GGA-PBEsol run on MgAl2SiO6 (R-3) finished: lowest optical phonon at the zone centre (negative if imaginary) = 243.1 cm⁻¹, mean electronic relative permittivity = 3.186, long-wavelength refractive index (mean over directions) = 1.785, birefringence (extraordinary less ordinary index) = 0.002
PET-OMat-S (machine-learned potential) run on Fe13Co2 (C2/m) finished: lowest optical phonon at the zone centre (negative if imaginary) = 154.7 cm⁻¹
PET-OMAD-S (machine-learned potential) run on V5Pd (C2/m) finished: lowest optical phonon at the zone centre (negative if imaginary) = 146.7 cm⁻¹
PET-OMat-S (machine-learned potential) run on SrMnNiSi2 (C2) finished: lowest optical phonon at the zone centre (negative if imaginary) = 78.75 cm⁻¹
PET-OMat-S (machine-learned potential) run on Cs2RbTaOF5 (I4mm) finished: lowest optical phonon at the zone centre (negative if imaginary) = -88.15 cm⁻¹
HSE run on TaAlGe (I4mm) finished: lowest optical phonon at the zone centre (negative if imaginary) = 159.2 cm⁻¹
MACE-MPA-0 (machine-learned potential) run on Na6GeSO8 (I41/amd) finished: lowest optical phonon at the zone centre (negative if imaginary) = 14.53 cm⁻¹
PET-OMAD-S+D3(BJ) (machine-learned potential) run on Sc4GaN5 (I-4m2) finished: lowest optical phonon at the zone centre (negative if imaginary) = 96.85 cm⁻¹
PET-OMat-S (machine-learned potential) run on Lu5Ru4In (P4/mmm) finished: lowest optical phonon at the zone centre (negative if imaginary) = 34.85 cm⁻¹
MACE-MPA-0 (machine-learned potential) run on CaPb2Hf3O9 (Cmmm) finished: lowest optical phonon at the zone centre (negative if imaginary) = -147.3 cm⁻¹
GGA-PBEsol run on HfTiSi2O8 (I-4m2) finished: lowest optical phonon at the zone centre (negative if imaginary) = 130.0 cm⁻¹, mean electronic relative permittivity = 4.859, long-wavelength refractive index (mean over directions) = 2.204, birefringence (extraordinary less ordinary index) = 0.049
rVV10 run on C3H6N6O5 (P21/c), at 3 GPa finished: lowest optical phonon at the zone centre (negative if imaginary) = 43.80 cm⁻¹
MACE-MPA-0 (machine-learned potential) run on Hf5C4P (Immm) finished: lowest optical phonon at the zone centre (negative if imaginary) = 58.06 cm⁻¹
GGA-PBEsol run on SrCuSn2Ge (I4mm) finished: lowest optical phonon at the zone centre (negative if imaginary) = 76.82 cm⁻¹
PET-MAD-S 1.6 (machine-learned potential) run on In2Au2Sn (P3m1) finished: lowest optical phonon at the zone centre (negative if imaginary) = 58.22 cm⁻¹
GGA-PBEsol run on Ir4Cu3Al (I4/mmm) finished: lowest optical phonon at the zone centre (negative if imaginary) = 71.77 cm⁻¹
GGA-PBEsol run on Au2Mo2O7 (P-1) finished: lowest optical phonon at the zone centre (negative if imaginary) = 42.25 cm⁻¹
MEAM (force field) run on MnCoNi4 (Pmmm) finished: lowest optical phonon at the zone centre (negative if imaginary) = 107.7 cm⁻¹
MACE-MPA-0 (machine-learned potential) run on CuRhAl12 (R-3) finished: lowest optical phonon at the zone centre (negative if imaginary) = 52.15 cm⁻¹
GGA-PBEsol run on Bi2Si2O7 (C2/m) finished: lowest optical phonon at the zone centre (negative if imaginary) = 59.11 cm⁻¹
rVV10 run on CCl3F3Pb (C2/m) finished: lowest optical phonon at the zone centre (negative if imaginary) = -35.44 cm⁻¹
PET-OMat-S (machine-learned potential) run on Pd4Ni (I4/mmm) finished: lowest optical phonon at the zone centre (negative if imaginary) = 86.88 cm⁻¹
MACE-MPA-0 (machine-learned potential) run on YNbS4 (C2/c) finished: lowest optical phonon at the zone centre (negative if imaginary) = 57.41 cm⁻¹
SevenNet-l3i5 (machine-learned potential) run on LiCu8 (I4/mmm) finished: lowest optical phonon at the zone centre (negative if imaginary) = 137.1 cm⁻¹
HSE12 run on ZrCu4Zn (F-43m) finished: lowest optical phonon at the zone centre (negative if imaginary) = 99.27 cm⁻¹
PET-OMat-S (machine-learned potential) run on TiNb2TaC4 (P2/m) finished: lowest optical phonon at the zone centre (negative if imaginary) = 113.5 cm⁻¹
r²SCAN run on BaCuPb2 (Cmcm) finished: lowest optical phonon at the zone centre (negative if imaginary) = 26.22 cm⁻¹
MACE-MPA-0 (machine-learned potential) run on HfCo2Al (P4/mmm) finished: lowest optical phonon at the zone centre (negative if imaginary) = 91.84 cm⁻¹
PET-MAD-S 1.6 (machine-learned potential) run on Al3B2N3As2 (R3m) finished: lowest optical phonon at the zone centre (negative if imaginary) = 48.51 cm⁻¹
MACE-MPA-0 (machine-learned potential) run on InB3AsPSb2 (I212121) finished: lowest optical phonon at the zone centre (negative if imaginary) = 58.45 cm⁻¹
PET-OMat-S (machine-learned potential) run on RuNi5Cu4 (P4/mmm) finished: lowest optical phonon at the zone centre (negative if imaginary) = 62.06 cm⁻¹
MACE-MPA-0 (machine-learned potential) run on Al3BN3Sb (Amm2) finished: lowest optical phonon at the zone centre (negative if imaginary) = -213.6 cm⁻¹